Simulation summary

Crystal & Symmetry & Functional & Result \\
\hline
AgInSnS$_{4}$ & Imma, #74 & r²SCAN & rms deviation of sulfur atoms from their equilibrium positions along one axis at 0 K 5.0 pm; rms deviation of sulfur atoms from their equilibrium positions along one axis at 300 K 9.4 pm; rms deviation of silver atoms from their equilibrium positions along one axis at 0 K 4.9 pm; rms deviation of silver atoms from their equilibrium positions along one axis at 300 K 13.5 pm; rms deviation of indium atoms from their equilibrium positions along one axis at 0 K 4.1 pm; rms deviation of indium atoms from their equilibrium positions along one axis at 300 K 10.5 pm \\
spinel Tm$_{2}$MgSe$_{4}$ & - & r²SCAN & rms deviation of magnesium atoms from their equilibrium positions along one axis at 0 K 5.9 pm; rms deviation of magnesium atoms from their equilibrium positions along one axis at 300 K 10.9 pm; rms deviation of selenium atoms from their equilibrium positions along one axis at 0 K 4.3 pm; rms deviation of selenium atoms from their equilibrium positions along one axis at 300 K 9.8 pm; rms deviation of thulium atoms from their equilibrium positions along one axis at 0 K 3.6 pm; rms deviation of thulium atoms from their equilibrium positions along one axis at 300 K 10.0 pm \\
wurtzstannite copper zinc silicon selenide & - & r²SCAN & rms deviation of selenium atoms from their equilibrium positions along one axis at 0 K 4.2 pm; rms deviation of selenium atoms from their equilibrium positions along one axis at 300 K 9.3 pm \\
wurtz-stannite Ag$_{2}$CdGeS$_{4}$ & - & r²SCAN & rms deviation of sulfur atoms from their equilibrium positions along one axis at 0 K 5.4 pm; rms deviation of sulfur atoms from their equilibrium positions along one axis at 300 K 12.7 pm; rms deviation of germanium atoms from their equilibrium positions along one axis at 0 K 4.2 pm; rms deviation of germanium atoms from their equilibrium positions along one axis at 300 K 10.5 pm; rms deviation of silver atoms from their equilibrium positions along one axis at 0 K 5.7 pm; rms deviation of silver atoms from their equilibrium positions along one axis at 300 K 18.5 pm \\